| compound | symmetry | system | method | remark | E_form [eV] |
|---|---|---|---|---|---|
| SrAu₂ZnGa | #119 | neutral gallium antisite on the gold site, 25-atom simulation cell, with respect to the elemental phases | DFT (PBEsol) | - | 0.2 |
| Rb₂KNbO₄ | #121 | neutral hydrogen at an interstitial site, 32-atom simulation cell, with respect to the elemental phases | r2SCAN+D3(BJ) | - | 1.4 |
| RuPtO4 | P21/c | neutral B interstitial, 24-atom cell, from the pure elements | DFT (PBEsol) | - | -0.7 |
| Mo3VTe8 | P-6m2 | neutral Te vacancy (site 3 of 4), 36-atom cell, from the pure elements | SOGGA | doubtful: it includes the strain energy of another functional's geometry | 2.3 |
| LiMgCl₂Br | #11 | neutral missing lithium atom, 30-atom simulation cell, with respect to the elemental phases | HSE06 hybrid DFT | doubtful: it includes the strain energy of another functional's geometry | 5.1 |
| VPt₄Ni₃ | #139 | neutral oxygen at an interstitial site, 32-atom simulation cell, with respect to the elemental phases | r2SCAN meta-GGA | doubtful | 0.5 |
| TaNb₂MoCo₁₂ | #107 | neutral missing niobium atom (site 2 of 2), 32-atom simulation cell, with respect to the elemental phases | MACE-MPA-0 (machine-learned potential) | - | 3.3 |
| Hf₄NbZn₅ | #123 | neutral missing zinc atom (site 3 of 3), 40-atom simulation cell, with respect to the elemental phases | DFT (PBEsol) | - | 1.8 |
| Ca2Cu4ZnGe3 | P-4m2 | neutral C interstitial, 30-atom cell, from the pure elements | r2SCAN meta-GGA | - | 3.0 |
| Pt₅Cu | #123 | neutral carbon at an interstitial site, Pt-rich limit, 24-atom supercell | r2SCAN+D3(BJ) | - | 2.0 |
| Ca₂ScAg₃ | #123 | neutral native scandium interstitial, 24-atom simulation cell, with respect to the elemental phases | optPBE-vdW | doubtful: it includes the strain energy of another functional's geometry | 3.1 |
| ordered Ta₀.₅Nb₀.₅Co₂ | #187 | neutral cobalt antisite on the niobium site, 36-atom simulation cell, with respect to the elemental phases | DFT (PBEsol) | - | 0.5 |
| zinc-blende GaN | - | neutral native nitrogen interstitial, Ga-rich limit, 32-atom supercell | DFT-LDA | doubtful: it includes the strain energy of another functional's geometry | 6.3 |
| RuCu₂Al₃ | #123 | neutral carbon at an interstitial site, 24-atom simulation cell, with respect to the elemental phases | HSE06 hybrid DFT | doubtful: it includes the strain energy of another functional's geometry | 3.2 |
| LiTlCl4 | C2/m | neutral Li interstitial, 36-atom cell, from the pure elements | HSE06+D3(BJ) | doubtful: it includes the strain energy of another functional's geometry | -2.4 |
| Ba₄Au₅Ge₃ | #8 | neutral missing germanium atom (next to 3 Au), 36-atom simulation cell, with respect to the elemental phases | TM | doubtful: it includes the strain energy of another functional's geometry | 1.3 |
| FeCoAl2 | P4/mmm | neutral Al vacancy, under +2.25% of biaxial strain in the (001) plane, 32-atom cell, from the pure elements | r2SCAN meta-GGA | doubtful: it includes the strain energy of another functional's geometry | 2.7 |
| ordered Cd₀.₇₅Zn₀.₂₅Se₀.₇₅Te₀.₂₅ | #6 | neutral zinc antisite on the cadmium site (site 1 of 3), 32-atom simulation cell, with respect to the elemental phases | WC | doubtful: it includes the strain energy of another functional's geometry | 0.0 |
| ZrNbNiP | #11 | neutral missing zirconium atom, 32-atom simulation cell, with respect to the elemental phases | r2SCAN+rVV10 | doubtful: it includes the strain energy of another functional's geometry | 4.4 |
| Ca₂Pt₃Zn | #166 | neutral nitrogen at an interstitial site, 24-atom simulation cell, with respect to the elemental phases | DFT (PBEsol) | - | 1.7 |
| WMoSiGe3 | Amm2 | neutral Si-on-W antisite, 36-atom cell, from the pure elements | r2SCAN meta-GGA | - | 4.5 |
| Nb3Mn5Co3Al | P3m1 | neutral Mn vacancy (next to 3 Co, 3 Mn and 6 Nb), 36-atom cell, from the pure elements | PET-OMat-S (machine-learned potential) | - | 2.4 |
| HfRhSn | #190 | neutral missing tin atom, 36-atom simulation cell, with respect to the elemental phases | AM05 | doubtful: it includes the strain energy of another functional's geometry | 3.3 |
| EuFe4P12 | Im-3 | neutral P-on-Fe antisite, 34-atom cell, from the pure elements | r2SCAN meta-GGA | doubtful: it includes the strain energy of another functional's geometry | 1.8 |